Simulation summary

amorphous InGaZnO4 of low density (4.75 g/cm³), O atom (bonded to 1 In, 1 Ga and 2 Zn; 3.89 Å from the defect) at interstitial H (charge -1; as H on metal; nearest metals Ga at 1.6 Å, Ga at 3.3 Å, Zn at 3.5 Å, Zn at 3.5 Å and Ga at 3.6 Å)
functional: r²SCAN
remark: such values missed their lab check; a learned potential made the glass; usually not the lowest form at this charge; includes a lasting rearrangement of the glass
¹⁷O quadrupolar coupling constant C_Q: -2.33 MHz
quadrupolar asymmetry parameter η_Q: 0.87